Simulation summary

Task: estimate the B3LYP result for Si8Ge3Sn5 (space group P1).
Answer: computed largest energy gap near the Fermi level 0.864 eV and computed electronic gap between occupied and empty levels 0.864 eV

Q: What does r2SCAN give for the (010) Ba<sub>2</sub>CaWO<sub>6</sub> surface (space group No. 12) (film 5.9 angstroms in thickness)?
A: The electron affinity (EA) is 1.95 eV.

Task: estimate the AM05 result for Ba2ScO4 (space group I4/mmm).
Answer: density of states within about 0.2 eV of the Fermi energy 1.174 states/eV per atom

Q: What does LDA give for SrCu<sub>2</sub>As<sub>2</sub> (space group No. 129) (remark: doubtful: it includes the strain energy of another functional's geometry)?
A: The ΔE<sub>f</sub> is -0.57 eV per atom.

Q: What does HSE03 give for the neutral hafnium vacancy (next to 3 C and 3 N) in CrHfCN (space group No. 156) (supercell of 48 atoms)?
A: The total magnetic moment per cell is 30.82 Bohr magnetons and the largest atomic spin magnetic moment is 2.645 Bohr magnetons.

Task: estimate the LDA result for a substitutional molybdenum impurity at the scandium site in B1 ScSe (1 out of 16) (remark: doubtful: it includes the strain energy of another functional's geometry).
Answer: substitutional energy 3.97 eV

Task: estimate the HSE06 result for the (110) Y<sub>3</sub>ScAl<sub>4</sub> surface (space group No. 123) (film 12.4 angstroms in thickness) (remark: doubtful: it includes the strain energy of another functional's geometry).
Answer: surface energy 1.19 J/m2

Q: What does PBEsol give for the (010) CdS surface (space group No. 59) (film 12.7 angstroms in thickness)?
A: The IP is 5.95 eV.
Experimentally, CdS (P63mc) has an ionisation energy of 7.21 eV.

Task: estimate the HSE06 result for a neutral P vacancy (site 2 of 3) in Al6N2P3As (space group Cm) (36-atom cell).
Answer: computed largest energy gap near the Fermi level 0.716 eV and computed electronic gap between occupied and empty levels 0.000 eV

Task: estimate the N12-SX result for the (001) RaTe surface (space group No. 225) (film 10.7 angstroms in thickness).
Answer: IP 4.48 eV

Q: What does r2SCAN give for the neutral oxygen interstitial in PtNi<sub>6</sub>Sn (space group No. 187) (supercell of 24 atoms)?
A: The largest host-atom relaxation distance is 0.401 angstrom.

Task: estimate the r2SCAN result for the (100) CuAl<sub>2</sub>AsSe<sub>2</sub> surface (space group No. 119) (film 9.9 angstroms in thickness).
Answer: surface energy 0.67 J/m2

Task: estimate the LDA+SOC result for the (110) V<sub>3</sub>W surface (space group No. 225) (film 8.5 angstroms in thickness).
Answer: computed energy band gap 0.00 eV

Task: estimate the SG4 result for PbSn<sub>3</sub>Te<sub>4</sub> (space group No. 65).
Answer: ΔE<sub>f</sub> -0.32 eV per atom

Task: estimate the HISS result for MgTiO<sub>3</sub> (space group No. 2).
Answer: computed minimum direct energy gap 6.235 eV
Measurements on MgTiO3 (R-3) find a band gap of 3.7 eV (298 K).

Q: What does HSE06 give for the (11-20) C40 TaSi<sub>2</sub> surface (space group No. 181) (film 5.6 angstroms in thickness)?
A: The E<sub>vac</sub> − E<sub>F</sub> is 4.14 eV.
Experimentally, TaSi2 (P6222) has a work function of 4.71 eV (298 K).

Q: What does vdW-DF3-opt1 give for Y<sub>5</sub>Ag (space group No. 123)?
A: The computed energy band gap is 0.00 eV.

Task: estimate the LDA result for a neutral native arsenic interstitial in SrPtCuAs<sub>2</sub> (space group No. 129) (30-atom supercell, referenced to the pure elements) (remark: doubtful: it includes the strain energy of another functional's geometry).
Answer: ΔE<sub>f</sub> 1.37 eV

Task: estimate the HSE06 result for a neutral O vacancy (site 3 of 4) in ZrVSi2O7 (space group C2) (33-atom cell).
Answer: computed largest energy gap near the Fermi level 2.227 eV, computed electronic gap between occupied and empty levels 2.227 eV, total magnetic moment per cell 9 Bohr magnetons and largest atomic spin magnetic moment 2.625 Bohr magnetons

Q: What does SevenNet-0 (machine-learned potential) give for the (100) Sr<sub>2</sub>GdO<sub>4</sub> surface (space group No. 55) (film 15.3 angstroms in thickness)?
A: The surface energy is 0.96 J/m2.

Task: estimate the LDA result for a substitutional antimony impurity at the tellurium site in 2H-WTe<sub>2</sub> (1 out of 16).
Answer: computed largest energy gap near the Fermi level 0.495 eV and computed electronic gap between occupied and empty levels 0.000 eV
Measurements on WTe2 (1T', 6-layer polytype) find a band gap of 0.06 eV (quantum spin Hall monolayer on bilayer graphene/6H-SiC, scanning tunneling spectroscopy).

Q: What does PBEsol give for a neutral La vacancy in LaRh2Cu4 (space group I4/mmm) (28-atom cell, from the pure elements)?
A: The ΔE<sub>f</sub> is 3.55 eV.

Q: What does PBEsol give for a substitutional phosphorus impurity at the arsenic site in InAl<sub>3</sub>AsSb<sub>3</sub> (space group No. 1) (1 out of 4)?
A: The substitutional energy is -0.07 eV.

Q: What does BEEF-vdW give for a neutral native platinum interstitial in Ba<sub>2</sub>Pt<sub>6</sub>GaGe (space group No. 166) (30-atom supercell, referenced to the pure elements) (remark: doubtful: it includes the strain energy of another functional's geometry)?
A: The ΔE<sub>f</sub> is 1.24 eV.